First-principles data

With LDA, we obtain for ZrAuGa [#194] a computed band gap of 0.00 eV.

Calculations on MoWCr₂Ni₂ [#44] (1 + 1 superlattice) with r2SCAN yield a computed band gap of 0.00 eV.